GaLu2O6Sc (space group P-6m2, hexagonal), [1-100] axis strained uniaxially by +1.5% | LDA | hole mass (harmonic mean over directions): 1.392 m_e | energy relative to the unstrained cell: 1.479 meV/atom | uniaxial stress, positive in tension: 2.764 GPa